Calculated properties

When a Ga atom (with a share of the trapped electrons; neighbours O at 1.83, 1.90 and 1.91 Å; nearest metal Ga at 2.43 Å; 1.72 Å from the defect) at an O vacancy (charge 0; the missing O was bonded to 2 Ga and 1 Zn; nearest metals Ga at 1.2 Å, Ga at 1.7 Å, Zn at 2.7 Å, Ga at 3.1 Å and Zn at 3.3 Å) in amorphous Ga-Zn oxide (Ga:Zn = 1:1) is calculated with r²SCAN ΔSCF (remark: not checked against measurements; a learned potential made the glass), the gallium 2p core-level binding energy minus its mean value in the film without defects is -0.33 eV.
When a Ga atom (neighbours O at 1.84, 1.90, 2.04 and 2.18 Å; H at 1.55 Å; nearest metal Ga at 2.85 Å; 1.55 Å from the defect) at an O vacancy holding one H (charge -1; as H on metal; the missing O was bonded to 3 Ga; nearest metals Ga at 1.7 Å, Ga at 1.8 Å, Ga at 2.2 Å, Zn at 2.9 Å and Ga at 3.1 Å) in amorphous Ga-Zn-O with Ga:Zn = 2:1 is calculated with HSE06 ΔSCF on r²SCAN geometries (remark: not checked against measurements; a learned potential made the glass; metals trap two of the electrons; without the cell's charged background, about 0.2 eV higher per unit of positive charge), the gallium 2p core-level binding energy minus its mean value in the film without defects is -0.49 eV.